Computed values

## (010) CaCs2ClI3 surface in Immm, no. 71, 12.1 Å thin film
HSEsol results
remark: doubtful: it includes the strain energy of another functional's geometry
surface energy: 0.12 J/m2

## (100) MoSc2Si2 surface in P4/mbm, no. 127, 13.3 Å thin film
DFT (LDA) results
WF: 3.94 eV

## Pb4S3Te in Pm, no. 6, neutral Te_i, periodic cell with 32 atoms
r²SCAN+rVV10 results
maximum host-atom displacement: 1.820 Å

## ZrMoSi in Pnma
DFT-r2SCAN results
lattice parameter a: 6.988 Å
b lattice parameter: 3.522 Å
c: 8.220 Å
volumetric mass density: 7.068 g/cm^3
mean nearest-neighbour (NN) spacing: 2.599 Å
average nearest-neighbor distance around Si (CN = 9): 2.701 Å

## Sc2Zn2Sn, (100) film, about 10 Å thick (on the ordered crystal's own axes)
DFT-HSE06 results
density of electronic states g(E) within roughly 0.2 eV on either side of the Fermi level: 0.503 states/eV per atom

## CdZn5S4Te2 in P3m1, P substituting for S (site 4 of 4), 1 in 16
AM05 results
calculated maximum gap around the Fermi energy: 0.800 eV
calculated highest occupied to lowest unoccupied eigenvalue gap: 0.000 eV

## Cd2SSe in I4_1/amd, no. 141, neutral Cd_i, periodic cell with 32 atoms
DFT-r2SCAN results
calculated maximum gap around the Fermi energy: 0.354 eV
calculated highest occupied to lowest unoccupied eigenvalue gap: 0.000 eV

## PdPt14Ru in P4/mmm, no. 123, neutral V_Pt (site 2 of 5), periodic cell with 32 atoms
DFT-HSE06 results
density of electronic states g(E) within roughly 0.4 eV on either side of the Fermi level: 1.103 states/eV per atom

## AlNi12Si3 in P4/mmm, no. 123, Pt_Ni (site 3 of 5), Pt doping level: 4.17%
DFT-r2SCAN results
density of electronic states g(E) within roughly 0.4 eV on either side of the Fermi level: 0.718 states/eV per atom

## (110) AgPdSrBa surface in F-43m, no. 216, 16.2 Å thin film
DFT-HSE06 results
density of electronic states g(E) within roughly 0.2 eV on either side of the Fermi level: 0.589 states/eV per atom

## Mn3Nb2Ge in R-3m, no. 166
DFT-r2SCAN results
remark: doubtful
shear modulus (VRH average): 111.9 GPa
E_VRH: 266.1 GPa
elastic stiffness constant C11: 293.6 GPa
elastic stiffness constant C12: 35.35 GPa
elastic stiffness constant C13: 72.78 GPa
elastic stiffness constant C33: 343.6 GPa

## GaS in R-3m, no. 166, Sb_S, 1 of 26 replaced
MS-PBEl results
remark: doubtful: it includes the strain energy of another functional's geometry
substitution energy: 2.48 eV

## Zn2CdMgS4 in I-42m, no. 121
r²SCAN0 results
volume: 21.6 Å^3/atom

## Mg4P6N12S in I-43m, Ag substituting for Mg, 25% Ag
DD-RSH-CAM results
M_tot per cell: 1 Bohr magnetons
largest on-site spin moment: 0.266 Bohr magnetons

## Mo3GeSi5 in Imm2
r²SCAN+SOC results
remark: doubtful: it includes the strain energy of another functional's geometry
formation energy: -0.40 eV atom⁻¹

## Ir5Ta in Cmmm, no. 65
DFT-HSE06 results
calculated bandgap energy: 0.00 eV

## NbYO4 in P2/c, no. 13
MACE-MPA-0 (machine-learned potential) results
remark: without LO-TO splitting
highest phonon wavenumber at q = 0 (without LO–TO splitting): 756 1/cm
experimental value: NbYO4 (M fergusonite (monoclinic), C2/c): highest zone-centre phonon 832 cm⁻¹ (Raman-active modes only, Raman spectroscopy)

## (11-20) PdTiGe surface in P-6m2, no. 187, 6.4 Å thin film
DFT-PBEsol results
WF: 4.43 eV

## (100) Al4InN5 surface in I-4, no. 82, 3.5 Å thin film
r²SCAN+SOC results
surface energy: 3.43 J/m2

## Ni3IrY2As4 in P-4m2, no. 115, Pb_As (site 1 of 3), 1 of 16 replaced
DFT-HSE06 results
substitution energy: 1.91 eV

## (001) Pd4Te surface in P-42_1c, no. 114, 11.5 Å thin film
r²SCAN+SOC results
density of electronic states g(E) within roughly 0.2 eV on either side of the Fermi level: 0.625 states/eV per atom

## ZnNi2Co in I4/mmm, no. 139, Ir_Co, 1 of 8 replaced
DFT-PBEsol results
density of electronic states g(E) within roughly 0.4 eV on either side of the Fermi level: 1.116 states/eV per atom
spin polarization ratio near the Fermi energy: -50.56 %
M_tot per cell: 16.72 Bohr magnetons
largest on-site spin moment: 1.524 Bohr magnetons

## Cs2KRhF6 in Fm-3m, (110) surface, 9.6 Å film
DFT-PBEsol results
calculated minimum direct band gap: 1.668 eV

## Sn5Ge3Si4 in P1, no. 1, neutral V_Si (next to 2 Si and 2 Sn), periodic cell with 24 atoms
TM results
calculated highest occupied to lowest unoccupied eigenvalue gap: 0.000 eV

## Pd2Se3, neutral Pd vacancy in a sheet, 20-atom cell
DFT (LDA) results
remark: doubtful
M_tot per cell: 0.359 Bohr magnetons
largest on-site spin moment: 0.059 Bohr magnetons

## HfCu8In3 in Cm, Ag substituting for In (next to 12 Cu, 3 Hf and 1 In), 1 in 9
DFT-r2SCAN results
substitution energy: -0.08 eV

## Cu2FeGeSe4 in Fmm2, Zn substituting for Cu, 1 in 8
DFT-HSE06 results
remark: doubtful: the run may have ended in a false, metastable or unconverged electronic or spin state
M_tot per cell: 0.000 Bohr magnetons
largest on-site spin moment: 3.432 Bohr magnetons

## NiCuSrP2 in I-4m2, no. 119, Ag_Ni, 1 of 5 replaced
DFT-r2SCAN results
density of electronic states g(E) within roughly 0.4 eV on either side of the Fermi level: 0.274 states/eV per atom

## (001) AlAg surface in Fd-3m, no. 227, 6.0 Å thin film
r²SCAN+D4 results
remark: doubtful
density of electronic states g(E) within roughly 0.2 eV on either side of the Fermi level: 0.309 states/eV per atom

## CuGa2AsSe2 in I-4m2, Br substituting for Se, 1 in 10
DFT-r2SCAN results
calculated highest occupied to lowest unoccupied eigenvalue gap: 0.000 eV

## WNb2CN2 in P-6m2, no. 187, P_N, 1 of 8 replaced
DFT-HSE06 results
density of electronic states g(E) within roughly 0.4 eV on either side of the Fermi level: 0.151 states/eV per atom

## (11-20) VCaB4 surface in P6/mmm, no. 191, 4.5 Å thin film
DFT-r2SCAN results
density of electronic states g(E) within roughly 0.2 eV on either side of the Fermi level: 0.401 states/eV per atom